compound, space group, system, experiment, method, remark, result
Sc6Ni14PtSi7, R3m, -, -, r2SCAN, -, bulk modulus B0 167 GPa
magnesium pyroarsenate, "P2₁/c, No. 14", -, -, an optimally tuned hybrid with spin-orbit coupling, -, calculated energy gap 6.51 eV
ilmenite-type lithium tantalate, "R3̄, No. 148", -, LiTaO3 (R3c): smallest direct gap 4.9 eV (298 K), HSE06, -, calculated minimum direct band gap 6.12 eV
(211)-oriented ZrZnGa₂ surface, "P4/mmm, No. 123", -, -, r2SCAN, -, E_surf 1.46 J/m2
Ni₃Pd, "Pmma, No. 51", -, -, r2SCAN, -, modulus of elasticity in shear 83 GPa; Young's modulus E 218 GPa
LiSc3Zn4, Im-3m, -, -, r2SCAN, -, mean energy for a set of vacant lattice sites 1.77 eV
scandium(III) sulfide, "P2₁/m, No. 11", -, Sc2S3 (Fddd): formation enthalpy -1171.5 kJ/mol (298 K), r²SCAN+rVV10, -, E_f -2.15 eV/atom
La₃Pd₂Ga, "Cmcm, No. 63", -, -, r2SCAN, -, E_f -0.78 eV/atom
SrFe7Sc15InS32, Cm, -, -, HSE06, -, calculated energy gap 2.16 eV
Ga₈SbAs₇, "C2, No. 5", -, -, r2SCAN, -, crystal density 5.33 g/cm³; E_compound − E_competing phases 10 meV per atom; cohesive energy Ec 3.24 eV/atom
Ni16TlAl10P2, P4/mmm, "(001) surface, no spin", -, r2SCAN, -, E_surf 0.21 J/m2
Ca₂Y₂O₅, "R3̄m, No. 166", -, -, HSE06, -, calculated minimum direct band gap 5.89 eV
(101)-oriented α-cristobalite silica surface, "P4₁2₁2, No. 92", -, SiO2 (amorphous): mean surface energy 0.27 J/m² (surface enthalpy), r2SCAN, -, E_surf 1.71 J/m2
(0001)-oriented Sc₁₈Sn₄N₁₇ surface, "P3̄m1, No. 164", -, -, r²SCAN+rVV10, -, E_surf 0.52 J/m2
Pb₂InTe₂Br, "P2₁/m, No. 11", -, -, HSE06, -, calculated minimum direct band gap 1.05 eV
copper zirconate, "P2₁/c, No. 14", -, -, r²SCAN+U+rVV10, the magnetic order is undecided, net spin moment 0.20 Bohr magnetons per atom
AuW₂N₃, "P6̄m2, No. 187", -, -, r2SCAN, -, net spin moment 0.00 Bohr magnetons per atom
Ca₂Ir₃Ge₅, "C2/c, No. 15", -, -, r2SCAN, -, crystal density 9.37 g/cm³; cohesive energy Ec 5.14 eV/atom; density of states at the Fermi level 0.263 per eV per atom
BiCuO₂, "C2/m, No. 12", -, -, r2SCAN, -, E_f -0.87 eV/atom
CuGa, "Pnma, No. 62", -, -, r2SCAN, -, crystal density 7.89 g/cm³; E_compound − E_competing phases 67 meV per atom; cohesive energy Ec 3.42 eV/atom; density of states at the Fermi level 0.22 per eV per atom
UHf₃C₄, "Cmmm, No. 65", -, -, r2SCAN, -, bulk modulus B0 231 GPa
LiAgMgZn₃Al₂O₈, "P2, No. 3", -, -, HSE06, -, calculated energy gap 2.65 eV
CuSn2As3, Cc, -, -, r²SCAN+rVV10, -, modulus of elasticity in shear 33 GPa; Young's modulus E 84 GPa
NaSrSb, "P6̄2m, No. 189", -, -, r²SCAN+rVV10, -, atomic volume 31.5 A^3/atom